Calculated properties

formula	case	functional	remark	result
α-Al2O3(1-102) after hydroxylation, with 4.1 OH/nm² in terminal and 4.1 OH/nm² in bridging positions	O atom (bonded to H and C; donating an H bond to O) of intact adsorbed acetylacetone (enol), surface concentration Γ = 0.82 nm⁻²	HSE06 ΔSCF on r2SCAN+rVV10 geometries	at best metastable, as a reacted form is lower	O 1s binding energy (referenced to the vacuum level of the adsorbate-free surface, calibrated to one measured line) 538.24 eV; O 1s binding energy shift relative to the substrate peak 2.48 eV
hydroxylated monoclinic HfO2(-111), with 2.3 terminal OH and 2.3 bridging OH per nm²	surface O atom (bonded to 3 Hf, and to Hf of the adsorbate; 1.3 Å below the adsorbate-free surface's top heavy atom) beside the adsorbed product of the step O-Hf(OtBu)3* + H2O → O-Hf(OH)(OtBu)2* + tBuOH (earlier: Hf(OtBu)4 binds at O-H and loses OtBu as tBuOH), coverage 0.76 per nm²	r2SCAN ΔSCF on r2SCAN+rVV10 geometries	its lab check passed, but had no case like this; the product may have lower forms	O 1s binding energy (referenced to the vacuum level of the adsorbate-free surface, calibrated to one measured line) 535.32 eV; O 1s binding energy shift relative to the substrate peak 0.12 eV; O 1s XPS shift due to initial-state effects, measured from the substrate's own peak 0.02 eV; O 1s core-level shift from the substrate line (final-state part only) 0.10 eV
α-cristobalite SiO2(101) with 4.9 single silanols per nm²	surface O atom (bonded to Si, and to Cr of the adsorbate; 0.4 Å below the adsorbate-free surface's top heavy atom) beside the adsorbed product of the step O-H* + CrO2Cl2 → O-CrO2Cl* + HCl, coverage 0.61 per nm²	PBEsol ΔSCF on r2SCAN+rVV10 geometries	its lab check passed, but had no case like this; the product may have lower forms; less sure, as electrons probably drifted into a level that the hole pulls down	O 1s binding energy (referenced to the vacuum level of the adsorbate-free surface, calibrated to one measured line) 538.22 eV; O 1s binding energy shift relative to the substrate peak 0.28 eV
clean monoclinic ZrO2(-111) slab	surface O atom (bonded to 2 Zr, and to Al of the adsorbate; level with the adsorbate-free surface's top heavy atom) beside intact adsorbed AlMe2Cl, surface concentration Γ = 0.75 nm⁻²	PBEsol ΔSCF on r2SCAN+rVV10 geometries	its lab check passed, but had no case like this	O 1s binding energy (referenced to the vacuum level of the adsorbate-free surface, calibrated to one measured line) 535.26 eV; O 1s binding energy shift relative to the substrate peak -0.08 eV
hydroxylated wurtzite ZnO(0001), with 5.6 bridging OH per nm²	surface O atom (bonded to H and 2 Zn; donating an H bond to O; 0.1 Å above the adsorbate-free surface's top heavy atom) beside the adsorbed product of the step O-Ga(NMe2)2* + H2O → O-Ga(NMe2)(OH)* + HNMe2 (earlier: Ga(NMe2)3 monomer binds at O-H and loses NMe2 as HNMe2), coverage 0.92 per nm²	PBEsol ΔSCF on r2SCAN+rVV10 geometries	its lab check passed, but had no case like this; the slab has an unscreened polarization field; the slab's own field lowers the top's lines by roughly 0.2 eV against the substrate's; the product may have lower forms	O 1s binding energy (referenced to the vacuum level of the adsorbate-free surface, calibrated to one measured line) 533.62 eV; O 1s binding energy shift relative to the substrate peak 0.10 eV